amorphous SiO$_2$ with 4.1 OH groups per square nanometer, reaction O-H* + SiMe3Cl → O-SiMe3* + HCl (first ligand exchange), 1.45 nm² cell by transition-state theory on ωB97M-V//r2SCAN+rVV10 (remark: r2SCAN+rVV10 missed its lab check on barriers; one patch of a glass that a learned potential made; the reference surface relaxed to a lower form) => log10 of the number of barrier crossings per second per free site from the gas at 1 Torr, 100 °C -7.2, log10 of the number of barrier crossings per second per free site from the gas at 1 Torr, 200 °C -5.6, log10 of the number of barrier crossings per second per free site from the gas at 1 Torr, 300 °C -4.6, log10 of the number of barrier crossings per second per free site from the gas at 1 Torr, 400 °C -3.9, log k (base 10, s⁻¹) referenced to the adsorbed state, T = 100 °C -6.3, log k (base 10, s⁻¹) referenced to the adsorbed state, T = 200 °C -2.5
amorphous InGaZnO4 (cooled at 270 K/ps), O atom (bonded to 2 In, 1 Ga and 1 Zn; 3.29 Å from the defect) at interstitial H (charge -1; as a hydroxyl; nearest metals Zn at 2.5 Å, In at 2.7 Å, Ga at 2.9 Å, In at 3.0 Å and In at 3.0 Å) by r2SCAN meta-GGA (remark: not checked against measurements; a learned potential made the glass; it may ionize in a larger cell; metals trap two of the electrons, and in HSE06 such forms are almost never as stable as charge +1; without the cell's charged background, about 0.2 eV higher per unit of positive charge; with the core hole its sign may differ) => ΔE$_B$(O 1s, initial state) with respect to the pristine-film O average 0.76 eV, initial-state contribution to the O 1s binding energy shift, referenced to the same atom with no defect present -0.01 eV